HSE06-D3(BJ)//r²SCAN+rVV10 run on Ge(100)-(2×1):Cl with one Cl per dimer atom, etch step (*Ge)2(*GeCl)GeCl + HF(g) → (*Ge)2GeClF + *GeHCl (HF breaking the Ge-Ge dimer bond), lateral cell size: 1.28 nm² (remark: r2SCAN+rVV10 missed its lab check on barriers) finished: barrier height ΔE‡ above the adsorbed pre-reaction complex = 1.56 eV, ΔE‡ measured from the separated reactants = 1.40 eV, back-reaction barrier = 0.89 eV, overall activation barrier ΔE‡ (largest uphill difference between any state and a subsequent one) = 1.56 eV
DD-PBE0 run on interstitial H2O (molecular or as 2 OH) in a-In-Ga-Zn-O with In:Ga:Zn = 3:1:2, at a site beside a void where it rests at charge 0 as two hydroxyls, with O bonded to Zn at 1.97 Å, Zn at 2.04 Å, In at 2.34 Å, and O bonded to Zn at 1.95 Å, Zn at 2.16 Å, In at 2.28 Å (remark: a learned potential made the glass; not checked against measurements, and a related check on crystals missed; one site in one model; includes a lasting rearrangement of the glass) finished: E(2 OH) − E(intact molecule) = -0.13 eV
HSE06 on r²SCAN geometries run on amorphous-phase InGaZnO4, Ga atom (neighbours O at 1.83, 1.84, 1.89 and 1.94 Å; nearest metal Ga at 2.95 Å; 4.51 Å from the defect) at an O vacancy (charge +1; the missing O was bonded to 2 In and 1 Zn; nearest metals In at 1.9 Å, In at 2.2 Å, Zn at 2.5 Å, Ga at 3.4 Å and Ga at 3.6 Å) (remark: a learned potential made the glass; this form is never the stable one in HSE06) finished: atomic s spin population ρs in the PAW sphere = 0.003 electrons, on-site p spin magnetisation within the PAW radius = 0.005 electrons, d-projected spin population within the atomic PAW sphere = 0.002 electrons
r²SCAN+rVV10 run on phosphorus-doped oxide (PSG) with 1 P per 8 Si (Si32P4O74 cell), one NH3 molecule, at one cell's bottleneck, in a ring of 11 Si, 1 P and 12 O atoms, centred 1.79 Å from the nearest atom of the undisturbed glass, closest contact N to Si 1.94 Å, at the transition state (remark: the glass is a bond-switching model) finished: 7th highest harmonic vibrational wavenumber of the guest in the rigid glass = 890 cm-1, 8th highest harmonic vibrational wavenumber of the guest in the rigid glass = 720 cm-1, 9th highest harmonic vibrational wavenumber of the guest in the rigid glass = 470 cm-1, 10th highest harmonic vibrational wavenumber of the guest in the rigid glass = 360 cm-1, 11th highest harmonic vibrational wavenumber of the guest in the rigid glass = 200 cm-1
r²SCAN+rVV10 run on hydroxyl-covered β-Ga2O3(010) surface bearing 5.8 terminal and 5.8 bridging OH groups nm⁻², reaction O-H* + MgCp2 → O-Mg(C5H5)* + CpH (first ligand exchange), 1.37 nm² simulation cell finished: ZPE shift of the forward reaction barrier, from the adsorbed state = -0.12 eV, ZPE correction to the transition state energy, referenced to the separated reactants = -0.15 eV, ΔE_ZPE of adsorption, prior to reaction = -0.03 eV, ΔE_ZPE of the overall reaction, from separated reactants to separated products = -0.05 eV
LDA on r²SCAN+rVV10 geometries run on isolated slab with 8 metal-atom layers built from bulk P42/nmc ZrO2 in the (100) orientation, Miller indices referred to a 3.6 × 3.6 × 5.2 Å cell, 3 NH3 adsorbed per 37 Å² surface cell on each side (remark: not checked against measurements) finished: E_surf (mean of both faces, relative to the crystal and free NH3 at 0 K) = 0.07 J m⁻², ΔE vs. bulk m-phase (P21/c) and free NH3 at 0 K = 75.3 meV per cation, energy of the uncleaved crystal above the bulk monoclinic phase (space group P21/c) = 54.7 meV per cation
r²SCAN run on amorphous In-Ga-Zn oxide (In:Ga:Zn = 5:1:6), In atom (bonded to 5 O; 4.00 Å from the defect) at an O vacancy holding one H (charge -1; as H on metal; the missing O was bonded to 3 In; nearest metals In at 1.9 Å, In at 2.2 Å, In at 2.4 Å, In at 2.5 Å and Ga at 3.6 Å) (remark: such values missed their lab check, which had only other elements; a learned potential made the glass; it may ionize in a larger cell; metals trap two of the electrons, and in HSE06 such forms are almost never as stable as charge +1; includes a lasting rearrangement of the glass) finished: quadrupole coupling constant C_Q of ¹¹⁵In = -176 MHz, electric-field-gradient (EFG) asymmetry η = 0.59
r²SCAN+rVV10//rev-vdW-DF2 run on H2 adsorbed on Ru(10-15) with an O precoverage of 11.8 nm⁻², periodic surface cell of 1.35 square nanometres (remark: the same calculation in rev-vdW-DF2 missed its lab check on clean surfaces; it may split as it lands; the search may have missed a lower arrangement of the layer) finished: ΔE_ads relative to the clean surface (positive = weaker adsorption) = 0.21 eV